Computed values

Crystal, Space group, Functional, Formation energy [eV/atom]
K2Hf3OF12, No. 166, r2SCAN, -3.9
CuMgO2, No. 65, r2SCAN, -1.7